Simulation summary

formula, symmetry, method, E_coh (DMC) [eV per atom], lab value
bromellite (BeO), -, diffusion Monte Carlo on cohesion (with LDA's fixed nodes), 6.11, cohesive energy 6.12 eV per atom (heats of formation)
GaF3, "R-3c, No. 167", diffusion Monte Carlo on cohesion (with LDA's fixed nodes), 4.48, cohesive energy 4.35 eV per atom (heats of formation)
Ba2BeN2, C2/m, diffusion Monte Carlo on cohesion (with LDA's fixed nodes), 4.15, -
Al3SiBC4, "R3m, No. 160", diffusion Monte Carlo on cohesion (with LDA's fixed nodes), 5.92, -
Al2Be3C3, "R-3m, No. 166", diffusion Monte Carlo on cohesion (with LDA's fixed nodes), 5.20, -
Cs20P6TeCl14, "P-3, No. 147", diffusion Monte Carlo on cohesion (with LDA's fixed nodes), 3.12, -
Cs4CNBr3, "R3m, No. 160", diffusion Monte Carlo on cohesion (with LDA's fixed nodes), 3.69, -
Cs2Se, P42/mnm, diffusion Monte Carlo on cohesion (with LDA's fixed nodes), 2.52, Cs2Se (phase not stated): cohesive energy 2.85 eV per atom (heats of formation)
BrF5, P21/c, diffusion Monte Carlo on cohesion (with LDA's fixed nodes), 1.72, -
MgCaTe2, "R-3m, No. 166", diffusion Monte Carlo on cohesion (with LDA's fixed nodes), 3.56, -
P2O5, Fdd2, diffusion Monte Carlo on cohesion (with LDA's fixed nodes), 5.11, P4O10 (phase not stated): cohesive energy 6734.3 kJ/mol (enthalpy of atomisation at 298.15 K)
MgBe8C3N2, P-3m1, diffusion Monte Carlo on cohesion (with LDA's fixed nodes), 4.96, -
ZrF4, "P2_1/c, No. 14", diffusion Monte Carlo on cohesion (with LDA's fixed nodes), 5.99, ZrF4 (C2/c): cohesive energy 5.85 eV per atom (heats of formation)
Rh2O3(II)-type Al2O3, -, diffusion Monte Carlo on cohesion (with LDA's fixed nodes), 6.35, Al2O3 (phase not stated): cohesive energy 6.428 eV per atom
β-Si3N4, "P6_3/m, No. 176", diffusion Monte Carlo on cohesion (with LDA's fixed nodes), 6.09, Si3N4 (hexagonal): cohesive energy 5.93 eV per atom (atomization energy from thermochemical data at 298 K)
anti-Ruddlesden-Popper Ba4Sb2O, "I4/mmm, No. 139", diffusion Monte Carlo on cohesion (with LDA's fixed nodes), 3.91, -
ScLiO2, "I4_1/amd, No. 141", diffusion Monte Carlo on cohesion (with LDA's fixed nodes), 6.07, -
MgBaS2, "Pnma, No. 62", diffusion Monte Carlo on cohesion (with LDA's fixed nodes), 4.37, -
Cs2SiH6, Fm-3m, diffusion Monte Carlo on cohesion (with LDA's fixed nodes), 2.57, -
B6P, "R-3m, No. 166", diffusion Monte Carlo on cohesion (with LDA's fixed nodes), 6.00, -
orthorhombic B6S, -, diffusion Monte Carlo on cohesion (with LDA's fixed nodes), 5.90, -
CO, "Pnma, No. 62", diffusion Monte Carlo on cohesion (with LDA's fixed nodes), 5.64, -
wurtzite-derived Mg2SbN3, "Cmc2_1, No. 36", diffusion Monte Carlo on cohesion (with LDA's fixed nodes), 3.98, -
ScSrSiBO6, "P2_1/c, No. 14", diffusion Monte Carlo on cohesion (with LDA's fixed nodes), 6.54, -